DFT results

PBEsol gives Ti2Mo2S3Se5 in P3m1 a density of states within about 0.4 eV of the Fermi level of 0.271 states/eV per atom.

LDA predicts that CdCu5O6 in Cm has a density of states within about 0.4 eV of the Fermi level of 0.888 states/eV per atom.